First-principles data

Calculations on the gas-phase ligand exchange Co(Me-amd)2 + SiH2Cl2 → Co(Me-amd)Cl + SiH2ClN(C(CH3)(NCH3))(CH3) (Me-amd: N,N'-dimethylacetamidinate) with ωB97X-D3(BJ) yield a r(Co–N) of the reacting bond in the first reactant of 2.03 Å, a Mayer bond order of the reacting Co-N bond in the first reactant of 1.08, a Co partial charge in the first reactant (Hirshfeld scheme) of 0.37 e, a R_Si–Cl (reacting bond in reactant 2) of 2.04 Å, a MBO(Si–Cl) for the reacting bond in the second reactant of 1.18 and a Hirshfeld charge on Si in the second reactant of 0.35 e.